* Y4SeS5 (space group Immm): r2SCAN+rVV10 distance to the next valence band 0.25 eV